DFT results

1. BaSr2RhO5 (Immm): r2SCAN-L mean density of states in a window of roughly ±0.2 eV centred on EF 0.518 states/eV per atom, electron spin polarization in an energy window around EF -6.12 %, largest atomic spin magnetic moment 0.151 Bohr magnetons
2. Ba6IrO2 (C2/m): HSE06 hybrid DFT mean density of states in a window of roughly ±0.2 eV centred on EF 0.580 states/eV per atom
3. Y5RhPd4 (101) (P4/mmm), slab thickness = 6.8 Å: GGA-PBEsol mean density of states in a window of roughly ±0.2 eV centred on EF 0.676 states/eV per atom
4. TaSe2 (R-3m), sheet, 2 layers: optB88-vdW mean density of states in a window of roughly ±0.2 eV centred on EF 0.625 states/eV per atom
5. Y5PdIn4 (P4/mmm), (101) surface, 6.9 Å film: HSE06 hybrid DFT mean density of states in a window of roughly ±0.2 eV centred on EF 0.556 states/eV per atom
6. Ba2PtSi (11-20) (R3m), slab thickness = 6.5 Å: HSE06 hybrid DFT mean density of states in a window of roughly ±0.2 eV centred on EF 0.846 states/eV per atom
7. BaCuGa2 (Cmcm): WC mean density of states in a window of roughly ±0.2 eV centred on EF 0.474 states/eV per atom
8. CaPd4In2, (100) slab, ≈12-Å-thick layer, indices in the ordered crystal's lattice basis: HSE06 hybrid DFT mean density of states in a window of roughly ±0.2 eV centred on EF 0.329 states/eV per atom